Formula, Case, Functional, "d_min(Pt–Si), adsorbate Pt to surface Si [Å]", Shortest Pt-Pt bond length at the adsorbate/surface interface [Å], "d_min(O–Si), adsorbate O to surface Si [Å]", Longest Pt-C bond length in the adsorbate [Å], "r_max(C–C), adsorbate-internal bonds [Å]", Longest C-O bond length in the adsorbate [Å]
Pt(acac) adsorbed on Si-terminated PtSi(011) (axes b < a < c), acac: acetylacetonate, rev-vdW-DF2, 2.31, 2.73, 1.69, 2.25, 1.51, 1.41